With rev-vdW-DF2, we obtain for 1,5-cyclooctadiene adsorbed as an adlayer on Ir(100) (1.86 nm² cell, cod: 1,5-cyclooctadiene) (remark: not checked against measurements; at best metastable in rev-vdW-DF2) a mean adsorption energy per adsorbate (negative if bound) (2.1 per nm²) of -2.44 eV.